According to PET-OMat-S (machine-learned potential), Ti2HfSn (Cmcm, no. 63) has a B_0 of 108 GPa.
At the DFT-PBEsol level, TiV (Imma, no. 74) (remark: without LO-TO splitting) shows a highest phonon wavenumber at q = 0 (without LO–TO splitting) of 270 cm^-1.